Calculated properties

Crystal	Symmetry	System	Theory	Result
Sn2Se3Te	-	free-standing 2D crystal	vdW-DF2	density of states within about 0.2 eV of the Fermi level 0.225 states/eV per atom
rhombohedral MgZnO2	No. 160	ε_biax = +2.4% in the (0001) plane	r2SCAN+D3(BJ)-ATM	energy relative to the unstrained cell 11.01 meV/atom; mean in-plane stress, positive in tension 6.139 GPa
orthorhombic TaVO4	No. 65	using the TaNbO4 cell parameters	DFT-PBEsol	density of states within about 0.2 eV of the Fermi level 0.504 states/eV per atom; spin polarisation near the Fermi level 82.50 %; largest spin moment on one atom 1.602 μB
trigonal InAl2BAs4	No. 156	-	DFT (r2SCAN)	density of states within about 0.2 eV of the Fermi level 0.031 states/eV per atom